Simulation summary

- amorphous form of InGaZnO4, O atom (bonded to 2 In, 1 Ga and 1 Zn; 3.54 Å from the defect) at interstitial H (charge -1; as a hydroxyl; nearest metals Zn at 2.5 Å, Zn at 2.5 Å, Ga at 2.7 Å, In at 2.9 Å and Ga at 3.0 Å): LAK on r²SCAN geometries (remark: such values missed their lab check; a learned potential made the glass; it may ionize in a larger cell; metals trap two of the electrons, and in HSE06 such forms are almost never as stable as charge +1) quadrupole coupling C_Q of ¹⁷O 1.52 MHz
- methylated amorphous SiO2 with 2.8 Si-CH3/nm² and 1.4 OH/nm² (model of SiOCH), reaction O-H* + GeCl4 → O-GeCl3* + HCl, cell footprint 1.45 nm², gas pressure set to 10 Pa: transition-state theory on r²SCAN+rVV10 (remark: this method missed its lab check on sticking probabilities; one patch of a glass that a learned potential made; the slab may have a lower form) log10 of the net rate per site in s⁻¹, ignoring competing reactions (150 °C) -7.4, log10 of the net rate per site in s⁻¹, ignoring competing reactions (250 °C) -6.1, log10 of the net rate per site in s⁻¹, ignoring competing reactions (350 °C) -5.2, log10 of the net rate per site in s⁻¹, ignoring competing reactions (450 °C) -4.5